Calculated properties

| compound | space group | system | functional | remark | isotropic hyperfine parameter a for ¹¹B [MHz] | dipolar hyperfine coupling T of ¹¹B (A∥ = a_iso + 2T) [MHz] |
|---|---|---|---|---|---|---|
| h-BN | P63/mmc | O on N's site next to Si on B's site, at the measured lattice, charge -1, spin 1/2, about C1 symmetry, nucleus: B with 3 N at 1.43 to 1.46 Å, 2.69 Å from the atom with the most spin | r2SCAN on HSE06 geometries | this charge is never the stable one; in a test radical the isotropic part was over 25% off the all-electron value | 12.7 | 0.97 |